## monoclinic La2NICl2 (#12)
r2SCAN+rVV10 results
Bader partial charge averaged over La sites: 1.93 e
Bader partial charge averaged over N sites: -1.71 e
Bader partial charge averaged over I sites: -0.66 e
Bader partial charge averaged over Cl sites: -0.75 e

## tetragonal Sr8P5Br (#82)
r2SCAN+rVV10 results
Bader partial charge averaged over Sr sites: 1.39 e
Bader partial charge averaged over P sites: -2.05 e
Bader partial charge averaged over Br sites: -0.91 e

## BaPdSn2 (Cmcm)
DFT-r2SCAN results
Bader partial charge averaged over Ba sites: 1.26 e
Bader partial charge averaged over Pd sites: -0.89 e
Bader partial charge averaged over Sn sites: -0.19 e

## hexagonal MgNi2Sn (#194)
DFT-r2SCAN results
Bader partial charge averaged over Mg sites: 1.58 e
Bader partial charge averaged over Ni sites: -0.76 e
Bader partial charge averaged over Sn sites: -0.06 e

## beta-ZnB4O7
DFT-r2SCAN results
Bader partial charge averaged over Zn sites: 1.44 e
Bader partial charge averaged over B sites: 2.44 e
Bader partial charge averaged over O sites: -1.60 e

## monoclinic La4As2PSe (#10)
r2SCAN+rVV10 results
Bader partial charge averaged over La sites: 1.66 e
Bader partial charge averaged over As sites: -1.72 e
Bader partial charge averaged over P sites: -1.79 e
Bader partial charge averaged over Se sites: -1.40 e

## tetragonal NiPdPt2 (#123)
DFT-r2SCAN results
Bader partial charge averaged over Ni sites: 0.50 e
Bader partial charge averaged over Pd sites: 0.09 e
Bader partial charge averaged over Pt sites: -0.30 e

## monoclinic MnGa2Br6Cl2 (#12)
r2SCAN+U+rVV10 results
Bader partial charge averaged over Mn sites: 1.40 e
Bader partial charge averaged over Ga sites: 1.46 e
Bader partial charge averaged over Br sites: -0.51 e
Bader partial charge averaged over Cl sites: -0.64 e

## monoclinic AlPSe3 (#12)
r2SCAN+rVV10 results
Bader partial charge averaged over Al sites: 2.23 e
Bader partial charge averaged over P sites: 0.35 e
Bader partial charge averaged over Se sites: -0.86 e

## tetragonal ZnIn2Te4 (#82)
r2SCAN+rVV10 results
Bader partial charge averaged over Zn sites: 0.57 e
Bader partial charge averaged over In sites: 0.81 e
Bader partial charge averaged over Te sites: -0.55 e

## tetragonal Ba2Sr2Bi2O (#139)
r2SCAN+rVV10 results
Bader partial charge averaged over Ba sites: 1.30 e
Bader partial charge averaged over Sr sites: 1.39 e
Bader partial charge averaged over Bi sites: -1.92 e
Bader partial charge averaged over O sites: -1.54 e

## CaIn6Bi2 (C2/m)
r2SCAN+rVV10 results
Bader partial charge averaged over Ca sites: 1.33 e
Bader partial charge averaged over In sites: -0.03 e
Bader partial charge averaged over Bi sites: -0.57 e